Calculated properties

crystal; space group; method; ordering temperature by the fit to orders [K]
trigonal Cr2Se2IBr; P3m1; r²SCAN+rVV10 fit to orders, Monte Carlo; 333
orthorhombic CrSeAt; Pmmn; r²SCAN+rVV10 fit to orders, Monte Carlo; 208